Computed values

r2SCAN gives Y4PtAl [F-43m] a V_zz(Pt) of 40.2 ×10²¹ V/m² and an EFG asymmetry (Pt) of 0.00.